| Compound | Theory | Remark | Result |
|---|---|---|---|
| intralayer Si interstitial in free-standing monolayer 2H-MoS₂ | HSE06 | the same atoms are lower as another defect; not checked against measurements | formation energy when neutral (from diamond-structure Si) 4.21 eV |
| molybdenum atom replacing tellurium in a free-standing 2H-MoTe₂ monolayer | r²SCAN+rVV10 | not checked against measurements | formation energy when neutral (from bcc Mo and solid Te) 4.10 eV; formation energy when neutral (Mo-rich) 3.76 eV; formation energy when neutral (Te-rich) 4.76 eV |
| Sn on W's site beside a vacancy of Se in free-standing monolayer 2H-WSe2 | HSE06 | not checked against measurements | formation energy when neutral (from α-Sn, bcc W and solid Se) 6.24 eV |
| osmium atom replacing molybdenum in a free-standing 2H-MoSe₂ monolayer | r²SCAN+rVV10 | not checked against measurements | formation energy when neutral (from hcp Os and bcc Mo) 2.95 eV |
| N on S's site in free-standing monolayer WS2 (2H) under 2% biaxial compression | r²SCAN+rVV10 | not checked against measurements | formation energy when neutral (from N2 gas and α-S) 1.54 eV |